First-principles data

r2SCAN-L predicts that ZrPtGe2 in P4/nmm has a computed E_gap of 0.00 eV.
r²SCAN gives CaSbO3 in R-3 (lattice parameters set to CaBiO3 values) an E_onset (α = 10 μm⁻¹) of 2.272 eV, a reflectance at 589 nm of 23.85 %, a RI at 589 nm of 2.905, a k at 589 nm of 0.095, a RI at 193 nm of 1.795 and a k at 193 nm of 1.275.
r²SCAN gives Fe2NiB in I-4 (+0.5% uniaxial strain along [001]) a computed E_gap of 0.00 eV.
MACE-MPA-0 (machine-learned potential) gives Fe4PtPd2Ni3 in P4mm an enthalpy of formation of -0.04 eV per atom.
GGA-PBEsol predicts that ZnHgMg2Te4 in R3m has a cell volume per atom of 32.3 Å3/atom.
GGA-PBEsol gives ZnBe4S5 in I-4m2 an enthalpy of formation of -1.02 eV per atom.
optPBE-vdW gives HgAg2GeSOTe2 in P1 (biaxial ε∥ = +0.5%, (001) plane) a cell volume per atom of 25.2 Å3/atom.
HSEsol gives GaAl2Ir3Sr3Ba3 in Cm (-0.8% axial strain in the [010] direction) an average DOS within approximately ±0.4 eV of the Fermi level of 0.654 states/eV per atom, an E_strain of 0.313 meV per atom and a σ (uniaxial, tension positive) of -0.323 GPa.
SevenNet-l3i5 (machine-learned potential) predicts that TlSr2BiO5 in Immm has a cell volume per atom of 17.8 Å3/atom.
GGA-PBEsol predicts that Ni5CoFe4Mn2 in Pmm2 has an average DOS within approximately ±0.4 eV of the Fermi level of 1.150 states/eV per atom, a degree of spin polarisation around EF of 10.96 % and a highest spin magnetic moment among all atomic sites of 2.532 μ_B.
r²SCAN gives FeCoNi6B4 in Amm2 (at 8 GPa) a cell volume per atom of 8.4 Å3/atom.
MACE-MPA-0 (machine-learned potential) predicts that MgPt4Sc5 in P4/mmm (remark: without LO-TO splitting) has a highest phonon wavenumber at q = 0 (without LO–TO splitting) of 249 cm-1.